{"formula": "Mn₂HfTiO₆", "sg": "R3", "xc": "DFT-LDA", "lattice parameter along the a axis [Å]": 5.126, "c lattice constant [Å]": 13.96, "density ρ [g/cm^3]": 6.779, "mean nearest-neighbor separation [Å]": 1.970}
{"formula": "W4SeTe7", "sg": "P3m1", "case": "-2% biaxial strain in the (0001) plane", "xc": "rev-vdW-DF2", "lattice parameter along the a axis [Å]": 3.435, "c lattice constant [Å]": 28.25, "density ρ [g/cm^3]": 9.818, "mean nearest-neighbor separation [Å]": 2.696, "d_min(Te–first shell) [Å]": 2.721, "maximum first-shell bond length around tellurium [Å]": 2.729}
{"formula": "W₃MoSe₄Te₄", "sg": "Pmm2", "case": "under uniaxial strain of -1% in the [001] direction", "xc": "PBE+D3(BJ)", "lattice parameter along the a axis [Å]": 3.393, "b lattice parameter [Å]": 13.39, "c lattice constant [Å]": 5.796, "density ρ [g/cm^3]": 9.289, "mean nearest-neighbor separation [Å]": 2.589, "d_min(W–first shell) [Å]": 2.524}
{"formula": "lanthanum lutetium oxide", "sg": "P3m1", "case": "(0001) biaxial strain, ε = +1%", "xc": "GGA-PBEsol", "lattice parameter along the a axis [Å]": 3.785, "c lattice constant [Å]": 5.804, "density ρ [g/cm^3]": 8.344, "mean nearest-neighbor separation [Å]": 2.273, "d_min(La–first shell) [Å]": 2.338, "maximum first-shell bond length around lanthanum [Å]": 2.603}
{"formula": "Cu₃Zn₃OS₅", "sg": "P3m1", "case": "under 3 GPa pressure", "xc": "PBE+D3(BJ)", "lattice parameter along the a axis [Å]": 3.654, "c lattice constant [Å]": 17.03, "density ρ [g/cm^3]": 4.747, "mean nearest-neighbor separation [Å]": 2.132, "d_min(S–first shell) [Å]": 1.659, "maximum first-shell bond length around sulfur [Å]": 2.347}
{"formula": "Hf₂ZrTiO₈", "sg": "Cmmm", "case": "(010) biaxial strain, ε = +2.4%", "xc": "GGA-PBEsol", "lattice parameter along the a axis [Å]": 6.899, "b lattice parameter [Å]": 6.670, "c lattice constant [Å]": 6.454, "density ρ [g/cm^3]": 6.979, "mean nearest-neighbor separation [Å]": 2.032, "d_min(Zr–first shell) [Å]": 2.062}
{"formula": "TiPt₂CoSi₄", "sg": "Pm", "case": "under uniaxial strain of -0.75% in the [010] direction", "xc": "GGA-PBE", "lattice parameter along the a axis [Å]": 5.471, "b lattice parameter [Å]": 3.465, "c lattice constant [Å]": 6.172, "density ρ [g/cm^3]": 8.649, "mean nearest-neighbor separation [Å]": 2.403, "d_min(Co–first shell) [Å]": 2.327}
{"formula": "MgZn", "sg": "P63/mmc", "case": "-1% biaxial strain in the (0001) plane", "xc": "GGA-PBEsol", "lattice parameter along the a axis [Å]": 5.172, "c lattice constant [Å]": 8.960, "density ρ [g/cm^3]": 4.304, "mean nearest-neighbor separation [Å]": 2.727, "d_min(Mg–first shell) [Å]": 2.714, "maximum first-shell bond length around magnesium [Å]": 3.241}
{"formula": "YAl3O6", "sg": "C2/m", "case": "-1.5% biaxial strain in the (001) plane", "xc": "GGA-PBE", "lattice parameter along the a axis [Å]": 10.62, "b lattice parameter [Å]": 3.236, "c lattice constant [Å]": 6.974, "density ρ [g/cm^3]": 3.857, "mean nearest-neighbor separation [Å]": 1.834, "d_min(Y–first shell) [Å]": 2.220}
{"formula": "B1 lithium chloride", "lab value": "a = 5.13 Å (rock-salt (B1), 298 K), density = 2.07 g/cm³ (theoretical density)", "xc": "r²SCAN", "lattice parameter along the a axis [Å]": 5.091, "density ρ [g/cm^3]": 2.134, "mean nearest-neighbor separation [Å]": 2.546}
{"formula": "Ti₄CN₃", "sg": "C2/m", "case": "(001) biaxial strain, ε = +1.2%", "xc": "GGA-PBEsol", "lattice parameter along the a axis [Å]": 10.04, "b lattice parameter [Å]": 3.023, "c lattice constant [Å]": 5.144, "density ρ [g/cm^3]": 5.305, "mean nearest-neighbor separation [Å]": 2.105, "d_min(N–first shell) [Å]": 2.106}
{"formula": "LiFe₅F₁₂", "sg": "Cmmm", "xc": "PBE+U", "lattice parameter along the a axis [Å]": 6.718, "b lattice parameter [Å]": 6.800, "c lattice constant [Å]": 9.607}
{"formula": "Ta3VO10", "sg": "Amm2", "xc": "GGA-PBE", "lattice parameter along the a axis [Å]": 7.077, "b lattice parameter [Å]": 7.107, "c lattice constant [Å]": 9.347, "density ρ [g/cm^3]": 5.325, "mean nearest-neighbor separation [Å]": 1.831, "d_min(V–first shell) [Å]": 1.737}
{"formula": "In₃Cu₅O₄", "sg": "Cm", "case": "under 1.5 GPa pressure", "xc": "r²SCAN", "lattice parameter along the a axis [Å]": 5.888, "b lattice parameter [Å]": 6.156, "c lattice constant [Å]": 10.27, "density ρ [g/cm^3]": 6.477, "mean nearest-neighbor separation [Å]": 1.917, "d_min(Cu–first shell) [Å]": 1.784}
{"formula": "YTlBr₄", "sg": "Cmmm", "case": "under uniaxial strain of +2.25% in the [001] direction", "xc": "GGA-PBEsol", "lattice parameter along the a axis [Å]": 10.13, "b lattice parameter [Å]": 10.38, "c lattice constant [Å]": 4.319, "density ρ [g/cm^3]": 4.479, "mean nearest-neighbor separation [Å]": 2.837, "d_min(Br–first shell) [Å]": 2.716}
{"formula": "MnFe2Co2Ni7", "sg": "Pmmm", "case": "-2% biaxial strain in the (001) plane", "xc": "GGA-PBE", "lattice parameter along the a axis [Å]": 3.460, "b lattice parameter [Å]": 3.519, "c lattice constant [Å]": 10.84, "density ρ [g/cm^3]": 8.750, "mean nearest-neighbor separation [Å]": 2.463, "d_min(Fe–first shell) [Å]": 2.453}
{"formula": "ScGe₂SbTe₅", "sg": "P3m1", "case": "under uniaxial strain of +1% in the [11̄00] direction", "xc": "rev-vdW-DF2", "lattice parameter along the a axis [Å]": 4.243, "c lattice constant [Å]": 17.02, "density ρ [g/cm^3]": 5.984, "mean nearest-neighbor separation [Å]": 2.928, "d_min(Sc–first shell) [Å]": 2.889, "maximum first-shell bond length around scandium [Å]": 3.032}
{"formula": "α-elemental tin", "lab value": "a = 6.489 Å (298 K, semiconducting form), density = 5.8 g/cm³ (gray tin, diamond type)", "xc": "r²SCAN", "lattice parameter along the a axis [Å]": 6.568, "density ρ [g/cm^3]": 5.566, "mean nearest-neighbor separation [Å]": 2.844, "d_min(Sn–first shell) [Å]": 2.844, "maximum first-shell bond length around tin [Å]": 2.844}
{"formula": "WTi₃O₈", "sg": "Cm", "case": "(001) biaxial strain, ε = -1.6%", "xc": "DFT-LDA", "lattice parameter along the a axis [Å]": 9.618, "b lattice parameter [Å]": 3.838, "c lattice constant [Å]": 7.548, "density ρ [g/cm^3]": 5.855, "mean nearest-neighbor separation [Å]": 1.908, "d_min(O–first shell) [Å]": 1.884}
{"formula": "Cs₂Al₂SO₃", "sg": "R3̄m", "case": "(0001) biaxial strain, ε = -0.75%", "xc": "GGA-PBE", "lattice parameter along the a axis [Å]": 5.795, "c lattice constant [Å]": 17.11, "density ρ [g/cm^3]": 4.004, "mean nearest-neighbor separation [Å]": 2.245, "d_min(S–first shell) [Å]": 2.371, "maximum first-shell bond length around sulfur [Å]": 2.371}
{"formula": "Fe₃NiP₄", "sg": "Pm", "case": "under uniaxial strain of +1.5% in the [100] direction", "xc": "GGA-PBEsol", "lattice parameter along the a axis [Å]": 5.062, "b lattice parameter [Å]": 3.196, "c lattice constant [Å]": 5.558, "density ρ [g/cm^3]": 6.466, "mean nearest-neighbor separation [Å]": 2.205, "d_min(Ni–first shell) [Å]": 2.221}
{"formula": "Na₂TaNbO₆", "sg": "R3", "xc": "GGA-PBE", "lattice parameter along the a axis [Å]": 5.548, "c lattice constant [Å]": 13.82, "density ρ [g/cm^3]": 5.623, "mean nearest-neighbor separation [Å]": 2.025, "maximum first-shell bond length around sodium [Å]": 2.603}
{"formula": "ordered Ga₀.₂₅Al₀.₇₅N", "sg": "Pm", "case": "ordered, space group Pm, 42% unlike pairs", "xc": "GGA-PBEsol", "lattice parameter along the a axis [Å]": 5.418, "b lattice parameter [Å]": 3.130, "c lattice constant [Å]": 10.09, "density ρ [g/cm^3]": 4.014, "mean nearest-neighbor separation [Å]": 1.897}
{"formula": "HfNiSi₂", "sg": "Pmn2₁", "xc": "GGA-PBE", "lattice parameter along the a axis [Å]": 3.865, "b lattice parameter [Å]": 5.694, "c lattice constant [Å]": 5.170, "density ρ [g/cm^3]": 8.562, "mean nearest-neighbor separation [Å]": 2.462, "d_min(Ni–first shell) [Å]": 2.373}
{"formula": "HfTa₃C₂N₂", "sg": "P3m1", "xc": "GGA-PBE", "lattice parameter along the a axis [Å]": 3.085, "c lattice constant [Å]": 11.36, "density ρ [g/cm^3]": 13.71, "mean nearest-neighbor separation [Å]": 2.266}
{"formula": "ordered Ga₀.₅Al₁.₅O₃", "sg": "R3", "xc": "GGA-PBEsol", "lattice parameter along the a axis [Å]": 4.835, "c lattice constant [Å]": 13.13, "density ρ [g/cm^3]": 4.623, "mean nearest-neighbor separation [Å]": 1.874, "d_min(Ga–first shell) [Å]": 1.912, "maximum first-shell bond length around gallium [Å]": 2.093}
{"formula": "VNbO₄", "sg": "P4̄2₁m", "case": "(110) biaxial strain, ε = -1.6%", "xc": "GGA-PBEsol", "lattice parameter along the a axis [Å]": 4.656, "c lattice constant [Å]": 5.801, "density ρ [g/cm^3]": 5.489, "mean nearest-neighbor separation [Å]": 1.944, "d_min(Nb–first shell) [Å]": 1.946, "maximum first-shell bond length around niobium [Å]": 2.040}
{"formula": "ordered ZnS₀.₅Se₀.₅", "sg": "P4̄m2", "case": "(001) biaxial strain, ε = -1.6%", "xc": "GGA-PBEsol", "lattice parameter along the a axis [Å]": 3.826, "c lattice constant [Å]": 5.602, "density ρ [g/cm^3]": 4.897, "mean nearest-neighbor separation [Å]": 2.349, "d_min(Se–first shell) [Å]": 2.416, "maximum first-shell bond length around selenium [Å]": 2.416}
{"formula": "Ge₄S₂SeTe", "sg": "Pm", "case": "(001) biaxial strain, ε = -1%", "xc": "rev-vdW-DF2", "lattice parameter along the a axis [Å]": 4.244, "b lattice parameter [Å]": 3.872, "c lattice constant [Å]": 11.39, "density ρ [g/cm^3]": 5.048, "mean nearest-neighbor separation [Å]": 2.536, "d_min(Te–first shell) [Å]": 2.778}
{"formula": "bismuth orthotantalate", "sg": "P4̄m2", "lab value": "BiTaO4 (phase not stated): density = 9.149 g/cm³ (from XRD lattice parameters)", "xc": "GGA-PBE", "lattice parameter along the a axis [Å]": 3.611, "c lattice constant [Å]": 5.874, "density ρ [g/cm^3]": 9.840, "mean nearest-neighbor separation [Å]": 2.140}
{"formula": "ordered Ga₀.₅Al₀.₅As", "sg": "P3m1", "xc": "GGA-PBE", "lattice parameter along the a axis [Å]": 4.050, "c lattice constant [Å]": 6.663, "density ρ [g/cm^3]": 4.326, "mean nearest-neighbor separation [Å]": 2.483}
{"formula": "NbW", "sg": "Pm-3m", "xc": "GGA-PBEsol", "lattice parameter along the a axis [Å]": 3.204, "density ρ [g/cm^3]": 13.97, "mean nearest-neighbor separation [Å]": 2.775}